{"compound": "ScNd2Si2", "space_group": "P4/mbm", "method": "r2SCAN meta-GGA", "Sc-site V_zz [×10²¹ V/m²]": 3.19, "quadrupole asymmetry parameter for scandium": 0.00, "Sc quadrupolar coupling constant C_Q (absolute value) [MHz]": 17.0, "highest zero-field quadrupole resonance frequency of the Sc nuclei [MHz]": 3.63, "Si-site V_zz [×10²¹ V/m²]": 2.51, "quadrupole asymmetry parameter for silicon": 0.26}